At the DFT-HSE06 level, Cu on Zn's site next to N on O's site in wurtzite ZnO [P63mc] (in its lowest form at each charge) (remark: not checked against measurements) shows a (0/+2) level relative to the valence band maximum of 0.83 eV, a pressure coefficient of the (+2/0) transition level relative to the valence band maximum of -57 meV/GPa and a d(EC − ET)/dp, +2/0 level of 73 meV/GPa. According to DFT-r2SCAN, an extra Sn atom in amorphous Ni50Ta50 (relaxed from the largest voids, mean over sites) (remark: a learned potential made the glass) has a q_Bader(Sn) at the lowest-barrier saddle point of -0.09 e, a Bader atomic volume of Sn at the saddle point of the lowest-barrier jump of 19.1 Å^3, a local moment on the Sn atom at the top of the lowest migration barrier of 0 Bohr magnetons and a distance from Sn to its nearest atom at the easiest hop's saddle of 2.42 Å. According to r2SCAN+rVV10, the band of the Mo-O stretch of O bonded to Mo (one mode per cell) at the reacting site after the step O-MoOCl3* + H2O → O-MoOCl2(OH)* + HCl (earlier: MoOCl4 binds at O-H and loses Cl as HCl) on hydroxylated α-cristobalite SiO2(101) (single silanols, 4.9 OH/nm²) (cell area 1.6 nm²) (remark: the product may have lower forms) has a bond length averaged over the stretching bonds of 1.656 Å and a bond-parallel Cartesian force constant k∥ between the two bonded atoms of 55.4 eV/Å². According to r2SCAN+rVV10, the reaction Et* → CH2=CH2* + H* (ligand's decomposition on a metal; following C2H6 → Et* + H) on unpassivated Rh(111) surface (0.99 nm² surface cell) (remark: not checked against measurements; r2SCAN+rVV10's magnetism here may be an artefact) has an energy of reaction of -0.29 eV and a reaction energy to the product, at the best site found of -0.43 eV. At the r2SCAN ΔSCF level, Mg on B's site next to N on B's site in h-BN [P63/mmc] (at the measured lattice, charge +1, atom: Mg with 4 N at 1.88 to 2.16 Å, part of the defect) (remark: such values missed their lab check, which had only other elements; the frozen core may make Mg's shifts 10 to 20% too large) shows a Mg 2p core-level shift with respect to Mg_B in the -1 charge state of 2.66 eV, an initial-state contribution to the Mg 2p core-level shift relative to substitutional Mg on the B site in charge state -1 of 2.64 eV and a core-hole screening contribution to the Mg 2p binding-energy shift with respect to substitutional Mg_B with charge -1 of 0.02 eV. At the DFT-r2SCAN level, a Zn atom (bonded to 4 O; 2.75 Å from the defect) at interstitial H (charge -1; as a hydroxyl; nearest metals Ga at 2.6 Å, In at 2.7 Å, In at 2.7 Å, Zn at 2.8 Å and Zn at 2.8 Å) in amorphous InGaZnO_x (In/Ga/Zn molar ratio 3/1/2) (remark: such values missed their lab check; a learned potential made the glass; metals trap two of the electrons, and in HSE06 such forms are almost never as stable as charge +1; includes a lasting rearrangement of the glass) shows a C_Q (e²qQ/h) of ⁶⁷Zn of 27.2 MHz and an EFG tensor asymmetry of 0.40. At the BEEF-vdW on rev-vdW-DF2 geometries level, an ordered monolayer of the alkyne C12H5F17 (R-C≡CH → RCC* + ½ H2, R = 1H,1H,2H,2H-perfluorodecyl) on clean Al(111) single-crystal surface (2.9 molecules/nm², 1 per cell) (remark: not checked against measurements; a thicker slab binds a little more weakly) shows an energy of reaction per attached molecule starting from the unfunctionalised substrate and the gas (negative if downhill) of -1.15 eV. According to DFT-r2SCAN, S at a vacancy trap on the Nb sublattice of Al3Nb [I4/mmm, #139] (S coordinated by 8 Al) has a S LVM energy (lowest of 3 modes, fixed host) of 32 meV, a ħω_2 of S in the frozen host (ω1 ≤ ω2 ≤ ω3) of 32 meV and a highest of the three localised-mode energies of sulfur (frozen host) of 38 meV. At the DFT-r2SCAN level, an interstitial Co atom in ferroelectric orthorhombic HfO2 (lowest-energy state along the hop path) (remark: the supercell may bias an open shell's anisotropy; not checked against measurements) shows a minimum principal component of the elastic dipole tensor for q = 0 (positive = expansive) of 9.9 eV, an intermediate principal elastic dipole component, charge 0 (sign convention: positive = expansive) of 11.9 eV and a maximum eigenvalue of the elastic dipole tensor Pij for q = 0 (positive = expansive) of 14.6 eV. At the transition-state theory on rev-vdW-DF2//r2SCAN+rVV10 level, the reaction Cl* + H* → HCl(g) (recombinative desorption) at two bonded surface atoms (In-Cl and P-H) on otherwise bare InP(110) (1.47 nm² surface cell) (remark: r2SCAN+rVV10 missed its lab check on barriers; the products lie above the transition state) shows a log10 of the rate constant in s⁻¹ at 400 °C of 4.0, a log10 of the rate constant in s⁻¹ at 550 °C of 5.6 and a log10 of the rate constant in s⁻¹ at 700 °C of 6.8. According to HSE06-D3(BJ) on r2SCAN+rVV10 geometries, one H atom on suspended 1H-WSe2 monolayer with a closest-spaced top–bottom pair of Se vacancies (atom at the site where it lands) has a total spin magnetic moment of 1 Bohr magnetons and a calculated E_LUMO − E_HOMO at Γ (79 sheet atoms per periodic cell) of 0.90 eV. At the rev-vdW-DF2 on r2SCAN+rVV10 geometries level, the reaction Ga-O + NH3 → Ga-NH2 + H-O of one molecule with one Ga-O bond in glassy Ga2O3 (bond selected as typical, Ga–O distance 1.84 Å, first shell of 4 O for the attacked Ga and 3 Ga for the leaving O, Ga–O–Ga angles involving the bond 114°, 114°) (remark: barely checked against measurements; a learned potential made the glass; other bonds change too; probably about 0.2 eV too low, to judge by coupled cluster on molecules; the search is unsure in glasses with a metal; includes the molecule's move from another atom, where it may react more easily; the attacked bond doesn't fully break) shows an activation barrier ΔE‡ referenced to the molecule's most stable precursor state at the bond of 2.34 eV. According to DFT-r2SCAN, a Zn atom (bonded to 4 O; 3.79 Å from the defect) at an O vacancy holding one H (charge +1; as H on metal; the missing O was bonded to 3 In and 2 Zn; nearest metals Zn at 1.9 Å, In at 2.1 Å, In at 2.5 Å, In at 2.7 Å and Zn at 2.7 Å) in amorphous In-Zn oxide (In:Zn = 1:2) (remark: not checked against measurements; a learned potential made the glass; without the cell's charged background, about 0.2 eV higher per unit of positive charge; with the core hole its sign may differ) has a Zn 1s BE shift (initial state only) vs. mean Zn BE of the defect-free film of -0.26 eV and an initial-state contribution to the Zn 1s binding energy shift, referenced to the same atom with no defect present of -0.07 eV. According to B3LYP-D4/C-PCM, the first transition state (TS1) of Si–N bond cleavage by H2O, assisted by NH3, in the Si(CH3)(NH2)2-NHSiH3 cluster model of SiCN in water (3 further explicit waters, etchant at 1 mol/L, associative path; at this point: Si-O forms and H transfer) has a d(Si–N) for the bond to the leaving group of 1.752 Å, an absolute value of the imaginary frequency of 835 cm⁻¹, a r(Si–O, forming) of 2.058 Å and an angle between the incoming and leaving groups at the reaction center of 82 degrees. According to LAK on r2SCAN geometries, an O atom (bonded to 3 Zn; 2.96 Å from the defect) at interstitial H (charge -1; as H on metal; nearest metals Ga at 1.6 Å, Zn at 1.8 Å, Zn at 3.0 Å, Ga at 3.4 Å and Ga at 3.4 Å) in a-Ga-Zn-O (cation ratio Ga:Zn = 2:1) (remark: such values missed their lab check; a learned potential made the glass; usually not the lowest form at this charge) has a NQCC C_Q for ¹⁷O of -2.28 MHz. According to HSE06 on r2SCAN+rVV10 geometries, La dopant on the Hf site at the 180° (010) domain wall in orthorhombic Pca2_1 Hf0.5Zr0.5O2 (in-register polar layers, tetragonal pattern unchanged, c-axis alternating cation layers, biaxial strain -2% normal to the polar axis, defect charge -1, non-polar parent-cell position (0, 0, 0), 1 defect/53 Å² of wall, oxygen not leaving its cation tetrahedron as the wall moves) (remark: not checked against measurements; the wall slides freely from some places; uncorrected for its images' field, which can attract the wall) has a highest overall energy barrier for domain-wall motion past the defect in the easier direction of 0.505 eV and an overall energy barrier for the domain wall to pass the defect, harder direction of 0.603 eV.